[DFT (r2SCAN)] BeB₂S₄ (space group I4̄): static relative permittivity = 8
[hybrid DFT (HSE06)] Sc(C₂H₃O₃N₂)(OH)F (space group Cc): static relative permittivity = 6
[r2SCANh] ordered Cd₀.₂₅Zn₀.₇₅SiAs₂ (space group P4̄): static relative permittivity = 12
[r2SCAN+U, with HSE06's ε∞] Li₂CuTiO₄ (space group C2/m): static relative permittivity = 38
[r2SCAN+rVV10] Li₂CaGe₂Te₄ (space group R3̄m): static relative permittivity = 114
[r2SCAN+rVV10] ZrMo8O26 (space group P-1): static relative permittivity = 92
[DFT (r2SCAN)] TlInSe₂ (space group R3̄m): static relative permittivity = 40
[B3LYP] Ag₂AlBO₄ (space group I4̄): static relative permittivity = 10
[hybrid DFT (HSE06)] anatase TiO₂: static relative permittivity = 42; vs lab value: static permittivity = 31 (anatase, average over directions)
[DFT (r2SCAN)] RaLa4Ti4O15 (space group P-3c1): static relative permittivity = 99
[DFT (r2SCAN)] AlB₃O₆ (space group Pnma): static relative permittivity = 5
[DFT (r2SCAN)] Pr₃HfAs₂F₇ (space group P6₃/mmc): static relative permittivity = 28
[PBE0] LuBO₃ (space group P6̄2c): static relative permittivity = 9
[r2SCAN+U, with HSE06's ε∞] gadolinium orthoferrite (GdFeO₃): static relative permittivity = 26
[DFT (r2SCAN)] orthorhombic In₂W₃O₁₂: static relative permittivity = 6
[hybrid DFT (HSE06)] Pb2TiO3(TeO3) (space group R3): static relative permittivity = 39